Calculated properties

Calculations on Al1 Pd4 Zn1 in Pmn21 with DFT (PBEsol) yield a bulk modulus B of 180 GPa.
With SevenNet-0 (machine-learned potential), we obtain for Ni3AgIn8 in P422 a bulk modulus B of 51 GPa.